scalar-relativistic Hartree-Fock predicts that an isolated neutral Br–Ru atom pair (lowest state identified, atoms colliding head-on, vs. initial relative kinetic energy) (remark: not checked against measurements) has a r$_{min}$ at 1000 eV of 0.640 Å and a r$_{min}$ at 3000 eV of 0.4611 Å.

optB88-vdW//r²SCAN+rVV10 predicts that the reaction O-H* + Hf(NMe2)4 → O-Hf(NMe2)3* + HNMe2 (Hf(NMe2)4 = tetrakis(dimethylamido)hafnium) at a full inhibitor layer of trimethoxy(phenyl)silane (bound by SiPh(OMe)3 + H* → SiC8H11O2* + CH4O; 2.5 per nm²), less one molecule per cell, on amorphous HfO$_{2}$ surface with an OH density of 6.7 nm⁻² (in-plane cell area 1.19 nm²) (remark: not checked against measurements; a surface atom is drawn up, over an unknown barrier; one patch of a glass that a learned potential made; the reference layer relaxed to a lower form) has a ΔE$_{r}$ for forming the adsorbed products from the non-interacting reactants of -1.25 eV and an energy of the separated products relative to the separated reactants of -0.97 eV.

rev-vdW-DF2 gives solid Ti(C11H20N3)(iPr-guan)(NMe2)2 (C11H20N3 has SMILES CC(C)(C)n1ccn(C(C)(C)C)c1=[N-]) (molecular crystal, P212121, Z = 4 (primitive cell)) a ρ of 1.151 g/cc, a shortest lattice parameter of 11.248 Å, an intermediate unit cell dimension of 14.303 Å and a largest lattice constant of 17.963 Å.

RPBE on rescaled r²SCAN geometries predicts that an excess chlorine atom in a-MoN (zero-point energy omitted, average of the model structures) (remark: not checked against measurements; a site's energy may be too low, if the glass itself settled; a most stable site has a host atom moved to another place, and a lower one may have been missed; the glass itself settled at a site, which makes this unsure; leaves out a cell with no converged saddle; for H in metallic glasses such barriers are mostly above the measured ones; a learned potential made the glass) has an activation energy for diffusion of 4.12 eV.